First-principles data

AlFeP2S6, atomically thin sheet by RPBE → highest spin magnetic moment among all atomic sites 2.752 μB